DFT-r2SCAN run on BAs [F-43m], under a constant hydrostatic pressure of 4 GPa, in tension along [111], other stresses relaxed, stress and strain counted from the hydrostatic state finished: interatomic distance of the most elongated B-As neighbor pair at 12.5% strain in tension = 2.308 angstrom, interatomic distance of the most elongated B-As neighbor pair at 15% strain in tension = 2.383 angstrom, interatomic distance of the most elongated B-As neighbor pair at 17.5% strain in tension = 2.467 angstrom, interatomic distance of the most elongated B-As neighbor pair at 20% strain in tension = 2.581 angstrom